1. WCr2, (10-10) slab, ≈8-Å-thick layer: GGA-PBEsol density of states within about 0.2 eV of the Fermi energy 1.215 states/eV per atom
2. Mg2Pd (space group I4/mcm), (101) surface, 10.5 Å film: MS-PBEl density of states within about 0.2 eV of the Fermi energy 0.424 states/eV per atom
3. Ta3Ru2Al (space group P4/mmm), (110) surface, 4.2 Å film: vdW-DF-C09 density of states within about 0.2 eV of the Fermi energy 1.072 states/eV per atom
4. ZrV3C4 (space group R-3m): vdW-DF3-opt1 density of states within about 0.2 eV of the Fermi energy 0.499 states/eV per atom
5. Y3Ni2Si2 (space group #71), (010) surface plane, 4.1 Å thick film: r²SCAN density of states within about 0.2 eV of the Fermi energy 0.913 states/eV per atom
6. NiAuSnBi (space group #156), (11-20) surface plane, 4.2 Å thick film: HSE density of states within about 0.2 eV of the Fermi energy 0.445 states/eV per atom
7. SrMg2Ag4 (space group #139), (100) surface plane, 14.3 Å thick film: BLYP density of states within about 0.2 eV of the Fermi energy 0.445 states/eV per atom
8. Ti2Mo (space group I4/mmm), (001) surface, 4.7 Å film: TM density of states within about 0.2 eV of the Fermi energy 1.412 states/eV per atom
9. TiNb7 (space group #139), (100) surface plane, 11.5 Å thick film: r2SCAN+SOC density of states within about 0.2 eV of the Fermi energy 1.452 states/eV per atom
10. TaNi3, (0001) film, about 13 Å thick, with Fe for the outermost Ni: HSE (remark: doubtful: the result may owe much to the strain of another method's geometry) density of states within about 0.2 eV of the Fermi energy 0.329 states/eV per atom, spin polarisation of the electronic states near the Fermi level -13.37 %
11. Nb4AuSiC2 (space group P-6m2), (11-20) surface, 4.8 Å film: HSE density of states within about 0.2 eV of the Fermi energy 0.254 states/eV per atom
12. Ag2Cu2In (space group R-3m), (10-11) surface, 10.0 Å film: HSE density of states within about 0.2 eV of the Fermi energy 0.242 states/eV per atom
13. Ba2YS3 (space group C2/m), (010) surface, 6.3 Å film: GGA-PBEsol density of states within about 0.2 eV of the Fermi energy 0.379 states/eV per atom
14. Fe2Pt2Ni5 (space group #12), (001) surface plane, 18.7 Å thick film: GGA-PBEsol density of states within about 0.2 eV of the Fermi energy 1.083 states/eV per atom, spin polarisation of the electronic states near the Fermi level -66.02 %, largest single-site spin moment (m_max) 2.946 μB
15. YCuAs2 (space group #139), (100) surface plane, 7.7 Å thick film: r²SCAN density of states within about 0.2 eV of the Fermi energy 0.340 states/eV per atom
16. Ta3TiC3Si (space group #8), (010) surface plane, 4.6 Å thick film: r²SCAN density of states within about 0.2 eV of the Fermi energy 0.365 states/eV per atom